{"compound": "Co2VS3", "space_group": "P2_1/m", "method": "r2SCAN+rVV10", "nearest-neighbour bond length d(Co–S) [angstrom]": 2.21, "nearest-neighbour bond length d(V–S) [angstrom]": 2.28}
{"compound": "Cs2AgErCl6", "space_group": "Fm-3m", "method": "r2SCAN+rVV10", "nearest-neighbour bond length d(Er–Cl) [angstrom]": 2.59, "nearest-neighbour bond length d(Ag–Cl) [angstrom]": 2.70, "nearest-neighbour bond length d(Cs–Cl) [angstrom]": 3.74}